| formula | case | functional | remark | result |
|---|---|---|---|---|
| N on O's site in amorphous In-Ga-Zn oxide (In:Ga:Zn = 3:2:1) | at an O site originally bonded to Ga at 1.98 Å, Ga at 2.11 Å, In at 2.12 Å, In at 2.19 Å | DFT-r2SCAN | a learned potential made the glass; not checked against measurements, and a related check on crystals missed; the RPA puts such levels lower in energy; one site in one model | transition level below conduction band (+1/-1) 0.87 eV |
| single H trapped at an O vacancy in amorphous Ga–Zn–O with an Ga:Zn cation ratio of 1:5 | mean over sites | DFT-r2SCAN | a learned potential made the glass; not checked against measurements; the RPA puts such levels lower in energy; some of its traps are shallow in r2SCAN, and may ionise in a larger cell | transition level below conduction band (+1/-1) -0.80 eV; transition level below conduction band (+1/-1, after any downhill hop at each charge) -0.87 eV |
| a-In-Ga-Zn-O (In:Ga:Zn = 3:1:1) containing an H_i defect | 168-atom sample no. 3 | HISS | a learned potential made the glass; not checked against measurements | transition level below conduction band (+1/-1, between each charge's most stable site, counting only the hydride at -1) -0.96 eV; transition level below conduction band (+1/-1, between each charge's most stable site) -0.55 eV |
| oxygen interstitial defect in a-In-Zn-O, In/Zn = 1/1 | at a site where it rests at charge 0 as a peroxide ion, with O bonded to Zn at 2.01 Å, Zn at 2.09 Å, In at 2.22 Å, and O bonded to In at 2.15 Å, In at 2.46 Å | DD-PBE0 | a learned potential made the glass; not checked against measurements, and a related check on crystals missed; one site in one model | transition level below conduction band (0/-2) 1.08 eV; transition level above valence band (0/-2) 1.58 eV |